First-principles data

r2SCAN+rVV10 predicts that Al$_{8}$Sb$_{7}$N [F-43m] has a density of 4.32 g/cm³, an energy above competing phases of 245 meV/atom, a cohesive energy of 3.57 eV/atom and a states at Fermi level of 0.18 per eV per atom. As measured, ThSe2.5 (alloy, tetragonal) has a density of 8.34 g/cm³ (X-ray). r2SCAN gives Th$_{2}$Se$_{5}$ [Pbcn] a density of 8.24 g/cm³, an energy above competing phases of 0 meV/atom and a cohesive energy of 5.28 eV/atom. r2SCAN+rVV10 gives HgAg$_{2}$GeTe$_{2}$S$_{2}$ [Pmn2$_{1}$] a density of 6.21 g/cm³, an energy above competing phases of 37 meV/atom and a cohesive energy of 2.97 eV/atom. r2SCAN+rVV10 predicts that Cu2Al2Te3Se [C2] has a density of 5.22 g/cm³, an energy above competing phases of 13 meV/atom and a cohesive energy of 3.70 eV/atom. r2SCAN+rVV10 gives CsCl-type MgY a density of 3.42 g/cm³, a cohesive energy of 3.19 eV/atom and a states at Fermi level of 1.199 per eV per atom. When TaKO3 (perovskite, Pm-3m) is measured, the density is 6.97 g/cm³. r2SCAN+rVV10 gives cubic perovskite TaKO$_{3}$ (spin-restricted) a density of 7.05 g/cm³ and a cohesive energy of 6.52 eV/atom. r2SCAN gives ordered Li$_{2}$Mg$_{0.5}$Hg$_{0.5}$ [P-3m1] a density of 3.85 g/cm³, an energy above competing phases of 11 meV/atom, a cohesive energy of 1.61 eV/atom and a states at Fermi level of 0.43 per eV per atom. r2SCAN gives O3-RhNaO$_{2}$ [R-3m] a density of 6.11 g/cm³, an energy above competing phases of -79 meV/atom and a cohesive energy of 4.40 eV/atom.